Crystal & Space group & System & Functional & Remark & Result \\
\hline
Al$_3$Cu$_2$PtSc$_3$ & P$\bar{6}$2m, #189 & - & vdW-DF & - & calculated energy gap 0.00 eV \\
ordered LuTe$_{0.5}$S$_{0.5}$ & P6$_3$/mmc, #194 & - & PET-OMat-S (machine-learned potential) & - & θ$_D$ from elastic constants 246.2 K \\
C$_{12}$H$_{10}$I$_2$ZnN$_2$O$_4$ & P$\bar{1}$, #2 & - & vdW-DF-C09 & - & conduction-band effective mass 2.67 m_e \\
SnHg$_4$Se$_5$ & R$\bar{3}$m, #166 & at the lattice parameters of Pb$_4$SnSe$_5$ & HSE06 & - & calculated energy gap 0.00 eV \\
YPd & Pm-3m & - & GGA-PBEsol & - & bulk elastic modulus 100 GPa \\
Al$_4$BN$_4$As & R3m, #160 & - & vdW-DF & - & calculated energy gap 0.00 eV \\
Al$_7$PAs$_2$Sb$_4$ & R3m, #160 & - & GW (G0W0 from PBEsol) & - & calculated direct band gap 1.122 eV \\
Ag$_3$NO$_3$Se & R3c, #161 & - & MACE-MPA-0 (machine-learned potential) & - & bulk elastic modulus 38 GPa \\
TiNaCs$_2$Cl$_6$ & Fm$\bar{3}$m, #225 & at 6 gigapascals & LDA & - & electron spin polarization in an energy window around E$_F$ 100 %; highest spin magnetic moment among all atomic sites 1.019 μB \\
ordered Cd$_{0.5}$Zn$_{0.5}$S$_{0.75}$Te$_{0.25}$ & R3m, #160 & - & LAK & - & calculated direct band gap 0.324 eV \\
ZnCu$_2$O$_3$ & P$\bar{3}$m1, #164 & - & r²SCAN & - & ΔH$_f$ -0.88 eV per atom \\
Co$_4$WTa$_5$ & P4/mmm, #123 & - & HSE06 & doubtful: a missing or small moment may come from starting with too little spin, or none & ΔH$_f$ 0.23 eV per atom \\
NaAlSe2 & P-3m1 & - & LDA & - & static dielectric constant ε$_0$ 12.6 \\
FeAcO$_6$Cl & P312, #149 & - & rSCAN & doubtful: it includes the strain energy of another functional's geometry & ΔH$_f$ -1.19 eV per atom \\
CuCo2Ni & I-4m2 & - & rMS-RPBEl & - & density of states within about 0.2 eV of the Fermi energy 0.891 states/eV per atom; avg. Fermi velocity v$_F$ 2.741 10⁵ m/s; electron spin polarization in an energy window around E$_F$ -67.98 %; highest spin magnetic moment among all atomic sites 1.930 μB \\
NbHf$_4$S$_8$Te$_2$ & P3m1, #156 & uniaxial strain ∥ [11$\bar{2}$0]: +2%, transverse dimensions constant & SOGGA & - & density of states within about 0.4 eV of the Fermi energy 0.307 states/eV per atom \\